Calculated properties

At the r2SCAN level, Ti16Ga7C8Br (P-6m2) shows a shear modulus of elasticity of 110 GPa and a Young's modulus of elasticity of 264 GPa.

According to r2SCAN, Ce7SnO16 (Fm-3m) has a shear modulus of elasticity of 53 GPa and a Young's modulus of elasticity of 145 GPa.

According to r2SCAN+rVV10, Pb2Y7Bi6CdTe24 (R3m) has a shear modulus of elasticity of 10 GPa and a Young's modulus of elasticity of 27 GPa.

At the r2SCAN level, Co3Si (P6_3/mmc) shows a magnetic moment of 1.0 μB/atom.

At the r2SCAN level, the (101) surface of YIrZn (Pnma) shows a surface energy γ of 1.4 J/m².

At the r2SCAN level, the (111) FeNiB2 surface (Amm2) shows a surface energy γ of 2.1 J/m².

At the r2SCAN+rVV10 level, Nb2BS2 (R-3m) shows a shear modulus of elasticity of 50 GPa and a Young's modulus of elasticity of 122 GPa.

According to HSE06, Li5AlHF7 (P213) has a theoretical E_g (direct) of 7.80 eV.

According to HSE06, ScAlSe3 (Pnma) has a theoretical energy gap of 2.6 eV.

According to r2SCAN, CaLaAlHfO6 (Pc) has a magnetic moment of 0.0 μB/atom.

At the r2SCAN level, ZrRh3Au2 (P-3m1) shows a shear modulus of elasticity of 64 GPa and a Young's modulus of elasticity of 172 GPa.

At the r2SCAN level, Ca6Zr7Tc(BO3)14 (R-3) shows a ΔH_f of -3.0 eV atom⁻¹.